{"compound": "homogeneous gas reaction MoO2I2 + CH3 → MoO2I + CH3I (abstraction route)", "method": "ωB97X-D3(BJ)", "first reactant's reacting Mo–I bond length [Å]": 2.57, "MBO of the reacting Mo–I bond in reactant 1": 1.12, "Hirshfeld stockholder charge of the first reactant's molybdenum atom [e]": 0.75}